Simulation summary

Within DFT (PBEsol), TiPtSi4 (Amm2) is found to have an electronic density of states near the Fermi level (within about 0.2 eV) of 0.517 states/eV per atom.
Within PW91, Li3Zn2 (R-3m) is found to have an electronic density of states near the Fermi level (within about 0.2 eV) of 0.338 states/eV per atom.